Calculated properties

Compound, Space group, Case, Method, Result, experiment
tetragonal potassium tetrafluoroaurate, I4/mcm, -, HSE06, density 4.817 g/cm³; mean distance to the nearest neighbour 2.061 Å; lattice constant a 6.131 Å; lattice constant c 11.45 Å; mean distance from the K site to its 8 nearest neighbours 2.762 Å, "density = 5.07 g/cm³ (KBrF4 type, powder, X-ray density), a = 5.99, c = 11.38 Å (KBrF4 type, X-ray powder diffraction)"
orthorhombic LaBiAl2O6, Imm2, -1.5% uniaxial strain parallel to [100], LDA, "energy relative to the unstrained cell 2.566 meV/atom; uniaxial stress, positive in tension -5.247 GPa", -
rhombohedral BTO, R3m, +2.25% uniaxial strain parallel to [11-20], SevenNet-l3i5 (machine-learned potential), "energy relative to the unstrained cell 1.091 meV/atom; uniaxial stress, positive in tension 1.646 GPa", -
YInNb2O8, P2, -, r2SCAN, computed band gap 3.8 eV, -
rhombohedral magnesium orthovanadate, R-3m, -, r²SCAN+rVV10, formation energy -2.9 eV per atom, -
trigonal LuInGa2N4, P3m1, -, r2SCAN, volume 14 Å³ per atom, -
monoclinic Mg2Nb2O7, C2/m, -, PBEsol, electron effective mass 1.88 electron masses, -
triclinic NaAlSnTeSe3, P1, at 2 GPa, r2SCAN, volume 29 Å³ per atom, -